r²SCAN gives RbNa₂Au₃P₂ (R-3m, no. 166) a CBM effective mass of 0.25 m_0.
r²SCAN predicts that Sr₂NiCuGa₂ (Ibam, no. 72) has a principal EFG component V_zz at the Sr site of 0.68 ×10²¹ V/m², an electric field gradient asymmetry η at the strontium nucleus of 0.47, a magnitude of the Sr quadrupole coupling constant of 5.00 MHz, a highest Sr NQR frequency of 0.818 MHz, a principal EFG component V_zz at the Ni site of 0.78 ×10²¹ V/m² and an electric field gradient asymmetry η at the nickel nucleus of 0.11.
r²SCAN predicts that Y4NiIr2 (R-3m) has a CIELAB lightness L* of 75, a CIE a* of 1, a b* of 10 and a CIELAB chroma of 11.
r2SCAN+rVV10 gives Cs₅TaO₄Cl₂ (Amm2, no. 38) an electron effective mass along [010] of 0.43 m_0, an electron effective mass m_e* along the c direction of 0.50 m_0 and a conduction-band effective mass along a of 0.51 m_0.
r²SCAN gives CuAu₁₄Si (Amm2, no. 38) a d_NN(Au–Si) of 2.53 Å, a d_NN(Cu–Au) of 2.77 Å and a minimum Au–Au interatomic distance of 2.82 Å.
r²SCAN predicts that Mg₈PdBi₂ (C2/m, no. 12) has a V/N of 24.4 Å³/atom.
r²SCAN gives holmium oxysulfate (C2/c, no. 15) a 5d-projected electron count per Ho site in the occupied bands of 1.2, a holmium 5d band centre (filled states only, valence band top at zero) of -2.39 eV, a 3p-projected electron count per S site in the occupied bands of 1.2, a sulfur 3p band centre (filled states only, valence band top at zero) of -7.05 eV, a 2p-projected electron count per O site in the occupied bands of 4.9 and an oxygen 2p band centre (filled states only, valence band top at zero) of -2.77 eV.
r²SCAN predicts that BaPdAuGa₂ (P4/nmm, no. 129) has a ρλ product along the least favorable axis of 27.8 ×10⁻¹⁶ Ω m².
r²SCAN gives Hf₅FeRu₄ (P4/mmm, no. 123) (remark: metallic, and in good metals electrons carry most of the heat) a Pugh's ratio B/G of 1.92, a longitudinal sound velocity of 4.99 km/s, a transverse wave speed c_T of 2.77 km/s, an average sound speed v_avg of 3.08 km/s, a Debye temp. of 360 K and a κ_min of 0.90 W/mK.
r²SCAN gives BaRh₃ (R-3m, no. 166) a spectral width of the hyperbolic regime of 0.00 eV and a mean interband ε″ (800–2500 nm) of 55.
r2SCAN+rVV10 gives CsLi₂TlBr₆ (P1, no. 1) a bromine 4p band centre (filled states only, valence band top at zero) of -1.12 eV.
r2SCAN+U+rVV10 shifted to the HSE06 gap gives MgMn₃I₈ (R-3m, no. 166) a n(E ⊥ c) at 589 nm of 2.25 and a refractive index along the c axis at 589 nm of 2.18.